Calculated properties

formula; symmetry; case; functional; remark; net spin on the atom (in its Voronoi cell) [electrons]
elemental silicon-I; -; Co_i defect, charge +1, spin 1, about Td symmetry, nucleus: Si with 4 Si at 2.35 to 2.36 Å, 4.73 Å from the atom with the most spin, mean of 4 alike; r2SCAN on HSE06 geometries; -; -0.002
4H-carborundum; P6_3mc, hexagonal; (F_C–N_C) defect complex, 4H polytype, charge -1, spin 1/2, on the hexagonal site of C and the quasi-cubic site of C, about C1 symmetry, nucleus: Si with 3 C at 1.89 to 1.94 Å, 2.97 Å from the atom with the most spin; r2SCAN on HSE06 geometries; -; 0.171
β-Si3N4; P63/m; vacancy of Si next to interstitial O, charge -3, spin 1/2, about Cs symmetry, nucleus: Si with 4 N at 1.73 to 1.75 Å, 2.86 Å from the atom with the most spin; PBEsol on HSE06 geometries; -; 0.003
monoclinic hafnium(IV) oxide; P2_1/c, monoclinic; Co_Hf defect, charge +1, spin 1, about C1 symmetry, nucleus: Co with 6 O at 1.83 to 2.06 Å, part of the defect and with the most spin; PBEsol on HSE06 geometries; "a lower, rearranged state exists; the ground state is unsure; another electronic state than HSE06's"; 1.083